LDA run on BaMnOsO6 (space group No. 149), ++− spin pattern finished: magnetic moment = 0.08 μB per atom
SevenNet-l3i5 (machine-learned potential) run on VZnCd2In3 (space group C2/m) finished: incompressibility = 44 GPa
EAM (force field) run on Ti5Mo4 (space group No. 164), biaxial ε∥ = +1.2%, (10-10) plane finished: total energy per atom referenced to zero strain = 4.168 meV/atom, mean biaxial stress (tension positive) = 3.318 GPa
PBEsol run on Al5InN2As4 (space group P3m1) finished: D(E) averaged from about 0.4 eV below to about 0.4 eV above EF = 0.113 states/eV per atom
BEEF-vdW run on Ni4PdAgIn6 (space group P2/m) finished: V/N = 19.7 Å3/atom
PBEsol run on Ga4AlN2As3 (space group R3m), +2% biaxial strain in the (0001) plane, other dimensions held finished: D(E) averaged from about 0.2 eV below to about 0.2 eV above EF = 0.075 states/eV per atom, total energy per atom referenced to zero strain = 7.886 meV/atom, mean biaxial stress (tension positive) = 3.782 GPa
PET-OMat-S (machine-learned potential) run on In2AlAs2Sb (space group No. 164) finished: C44 = 28.79 GPa, νH = 0.338, polycrystalline longitudinal elastic wave velocity vl = 3.696 km/s, isotropic aggregate VS = 1.827 km/s, Debye characteristic temperature from elastic data = 212.7 K
SevenNet-l3i5 (machine-learned potential) run on Sc3RhNi2Ge3 (space group No. 38) (remark: without LO-TO splitting) finished: highest Γ-point phonon frequency = 262 cm^-1
r2SCAN+rVV10 run on HP1-SiS2 (space group P21/c), +1.2% shear strain between [010] and [100] finished: direction-averaged hole mass mh (harmonic mean) = 1.627 m_e
PET-MAD-S 1.6 (machine-learned potential) run on Cd2Al3GaTe8 (space group C2) finished: V/N = 32.9 Å3/atom
LDA run on Ba3SrFe2O6 (space group No. 5) (remark: doubtful: it includes the strain energy of another functional's geometry) finished: formation energy = -2.55 eV/atom
LDA run on C7H8N4S (space group No. 4), pressurized to 1 GPa finished: theoretical smallest direct gap = 2.616 eV